DFT results

NbRuAl2 [I-4m2, #119] by PET-OMat-S (machine-learned potential) => mean atomic volume 15.4 Å^3/atom
Ba2CeCu3O7 [Pmmm, #47] by DFT (PBEsol) => mean atomic volume 13.3 Å^3/atom
Li2TiMoO6 [R3, #146] by DFT (PBE) => mean atomic volume 10.4 Å^3/atom
Ge2P2Te, nanosheet, under an in-plane biaxial strain of -2.4% by r2SCAN+D3(BJ) => computed energy band gap 0.00 eV
ordered Cd0.125Zn0.875S [P3m1, #156] by Stillinger-Weber (force field) => mean atomic volume 20.4 Å^3/atom
ordered Hf0.5Ti0.5C [Pmmn, #59] by PBEsol+D3(BJ) => mean atomic volume 10.9 Å^3/atom
CoPtAl2 [P4/mmm, #123] by SevenNet-0 (machine-learned potential) (remark: without LO-TO splitting) => ω_max(Γ) 347 cm⁻¹
Ir2CoNiSi4 [Pm, #6], +3.6% [001]/[010] shear strain by DFT (PBE) => strain energy 5.994 meV/atom, shearing stress 3.978 GPa
ordered Mg0.25Cd0.5Zn0.25Te [Cm, #8] by r2SCAN meta-GGA => ΔE_f -0.67 eV per atom
MnFe2Ni9 [P4/mmm, #123] by SevenNet-l3i5 (machine-learned potential) => ΔE_f -0.08 eV per atom
ordered Ba0.5Ca0.5TiO3 [Imm2, #44], -1% (100) biaxial strain by DFT (PBEsol) => strain energy 1.131 meV/atom, mean in-plane stress σ_∥ (positive = tensile) -1.087 GPa
Cu5Co3 [P-6m2, #187] by SevenNet-l3i5 (machine-learned potential) => incompressibility 164 GPa